Q: What does r2SCAN give for hydrogen interstitial defect in amorphous In-Hf-Zn oxide of metal composition In:Hf:Zn = 3:1:2 (O-In1Hf2 sites, averaged) (remark: a learned potential made the glass; not checked against measurements)?
A: The ΔE relative to the O-site average, q = +1 is 0.10 eV.

Q: What does r2SCAN give for hydrogen interstitial defect in amorphous In-W-Zn oxide of metal composition In:W:Zn = 3:1:2 (averaged over O sites coordinated by 1 In) (remark: a learned potential made the glass; not checked against measurements)?
A: The ΔE relative to the O-site average, q = +1 is 0.17 eV.